{"compound": "ordered Ga0.5Al0.5N", "space_group": "R3m", "system": "-1% (10-10) biaxial strain", "method": "DFT-PBEsol", "volume [Å³ per atom]": 10.8}
{"compound": "BaSr2MgO", "space_group": "P4/mmm", "method": "MACE-MPA-0 (machine-learned potential)", "remark": "without LO-TO splitting", "highest zone-center phonon frequency [cm⁻¹]": 167}
{"compound": "La2GaCu3O6", "space_group": "C2/m", "method": "DFT-r2SCAN", "formation energy [eV per atom]": -2.11}
{"compound": "YInGa2N4", "space_group": "I-4", "system": "-2.4% (001) biaxial strain", "method": "PET-OMat-S (machine-learned potential)", "volume [Å³ per atom]": 14.0}
{"compound": "Sn2GeSiO8", "space_group": "Cmmm", "method": "r2SCAN+rVV10", "formation energy [eV per atom]": -2.10}
{"compound": "KHBr2", "space_group": "R-3m", "system": "at the lattice parameters of KHCl2", "method": "r2SCAN+D3(BJ)", "static dielectric constant": 5.0}
{"compound": "HfTaAsP", "space_group": "P63mc", "method": "PET-OMat-S (machine-learned potential)", "elastic constant C44 [GPa]": 127.0, "Poisson's ratio (Hill average)": 0.288, "longitudinal speed of sound in a polycrystal [km/s]": 4.851, "transverse speed of sound in a polycrystal [km/s]": 2.648, "elastic Debye temperature [K]": 335.5}
{"compound": "Ti2PtAgAl2", "space_group": "P-6m2", "method": "PET-OMAD-S (machine-learned potential)", "remark": "without LO-TO splitting", "highest zone-center phonon frequency [cm⁻¹]": 325}
{"compound": "K2AuBr2Cl2", "space_group": "Cmmm", "system": "-1.5% (001) biaxial strain", "method": "HISS+SOC", "density of states within about 0.2 eV of the Fermi level [states/eV per atom]": 0.406, "energy relative to the unstrained cell [meV/atom]": 1.248, "mean in-plane stress, positive in tension [GPa]": -0.486}
{"compound": "AuMnS2", "space_group": "R-3m", "method": "DFT-PBEsol", "remark": "without LO-TO splitting", "highest zone-center phonon frequency [cm⁻¹]": 445}
{"compound": "Rb2SnCl6", "space_group": "P-3m1", "method": "DFT-r2SCAN", "mean electron effective mass [electron masses]": 0.67}
{"compound": "KIn2", "space_group": "Imma", "method": "DFT-r2SCAN", "density [g/cm³]": 4.666, "mean distance to the nearest neighbour [Å]": 3.184, "lattice constant a [Å]": 5.092, "lattice constant b [Å]": 8.674, "lattice constant c [Å]": 8.662, "mean distance from the K site to its 14 nearest neighbours [Å]": 3.776}
{"compound": "SiO2", "space_group": "P21", "measured": "SiO2 (phase not stated): band gap = 9.0 eV (300 K)", "method": "HISS", "calculated band gap [eV]": 8.39}
{"compound": "Li2Ga2Se3Te", "space_group": "C2", "method": "DFT-r2SCAN", "calculated band gap [eV]": 2.49}
{"compound": "In2Al3As5", "space_group": "Imm2", "method": "DFT-r2SCAN", "remark": "without LO-TO splitting", "highest zone-center phonon frequency [cm⁻¹]": 356}
{"compound": "V2W3C5", "space_group": "Amm2", "method": "DFT-r2SCAN", "resistivity at 300 K [μΩ cm]": 38.1}
{"compound": "Ta4WRu", "space_group": "P4/mmm", "method": "MACE-MPA-0 (machine-learned potential)", "formation energy [eV per atom]": -0.22}
{"compound": "ZrSn2S4Se2", "space_group": "P3m1", "system": "pressurized to 4 GPa", "method": "rVV10", "lowest optical phonon at the zone centre (negative if imaginary) [cm⁻¹]": 32.41}
{"compound": "TiSi3C4", "space_group": "Cm", "method": "DFT-PBEsol", "volume [Å³ per atom]": 11.0}
{"compound": "SrYScTe4", "space_group": "P2/m", "system": "+2.4% (001) biaxial strain", "method": "DFT-HSE06", "calculated band gap [eV]": 1.42}
{"compound": "TiMoPt2Al4", "space_group": "Pmmm", "method": "DFT-PBEsol", "formation energy [eV per atom]": -0.60}
{"compound": "ordered Sn1.5Si1.5C", "space_group": "P3m1", "method": "r2SCAN+rVV10", "formation energy [eV per atom]": 0.23}
{"compound": "Cd2PbS2Te", "space_group": "Imm2", "method": "DFT-HSE06", "remark": "without LO-TO splitting", "highest zone-center phonon frequency [cm⁻¹]": 283}
{"compound": "Ag3PS4", "space_group": "P-43m", "method": "BLYP", "shear modulus (Hill average) [GPa]": 11.26, "Young's modulus (Hill average) [GPa]": 30.90, "elastic constant C11 [GPa]": 53.28, "elastic constant C12 [GPa]": 33.45, "elastic constant C44 [GPa]": 12.27}